First-principles data

EuSrAsI (space group R3m, #160); r2SCAN meta-GGA; magnetic moment: 1.75 μB/atom
Zn2SeTe (space group R3m, #160), neutral Zn-on-Se antisite, 28 atoms per supercell; GGA-PBEsol; average nearest-neighbor outward relaxation at the defect site: 0.039 angstrom; maximum host-atom displacement: 0.120 angstrom
half-Heusler ScNiSb (space group F-43m), (110) surface, 14.9 Å film; PBE0; calculated lowest direct band-gap energy E_dir: 1.165 eV
WMo2S4Se2 (space group P3m1, #156), neutral Mo vacancy (next to 6 S), 36 atoms per supercell; vdW-DF (remark: doubtful: the moment doesn't fit the electron count, so bands are partly filled on this k-mesh); net spin magnetic moment per cell: 1.754 μ_B; maximum spin magnetic moment on a single atom: 0.284 μ_B
ZrTi2C (space group P63/mmc), P substituting for C, 25% P; r2SCAN meta-GGA; D(E) averaged from about 0.4 eV below to about 0.4 eV above E_F: 0.797 states/eV per atom
Mo2CrWB16 (space group P-1, #2); MACE-MPA-0 (machine-learned potential); E_form: -0.17 eV per atom
Ti3MoAl8 (space group Imm2, #44), neutral Al vacancy (site 7 of 8), 24-atom cell, μ_i = μ_i(pure element); r2SCAN meta-GGA (remark: doubtful: it includes the strain energy of another functional's geometry); energy of formation: 1.72 eV
Nb2CN (space group Imm2, #44), B-on-C substitution, doped with 12.5% boron; LAK; D(E) averaged from about 0.4 eV below to about 0.4 eV above E_F: 0.527 states/eV per atom
ilmenite-type MgSnO3 (space group R-3), (0001) surface, 4.7 Å film; revPBE+D3(BJ); conduction band minimum below the vacuum level: 2.46 eV
SnGeSi6 (space group P-42m, #111), P-on-Ge substitution, on 1 of 4 sublattice sites; DFT-LDA; substitution energy E_sub: 0.25 eV
MgIn2HfO6 (space group P-3m1, #164), Sb-on-Mg substitution, on 1 of 4 sublattice sites; r2SCAN meta-GGA; substitution energy E_sub: 3.93 eV
hexagonal ZnSe(10-10) surface, thickness t = 13.8 Å; rev-vdW-DF2; calculated lowest direct band-gap energy E_dir: 1.545 eV [measured: bulk ZnSe (wurtzite, P63mc): band gap = 2.79 eV (0 K)]